r²SCAN gives I at a vacancy trap on the Si sublattice of Si2Ti in #63 (lowest-energy Si site, I coordinated by 4 Ti and 8 Si) (remark: not checked against measurements; the lowest interstitial has a host atom off its site, which may take a high barrier to reach; the small cell strains the interstitial, raising its energy; includes the vacancy's move to another kind of site) a vacancy trapping energy of interstitial iodine neglecting zero-point energy (positive when trapping is favorable) of 5.19 eV and an interstitial I–vacancy binding energy including zero-point energy (positive = attractive) of 5.19 eV.